First-principles data

1. Sn3GeHfSiN8 in Pm: PBEsol (remark: doubtful: the cell and its end members may not have kept one structure) mixing energy relative to Sn3GeSi2N8 and Sn3GeHf2N8 in the Pm structure -9.401 meV atom⁻¹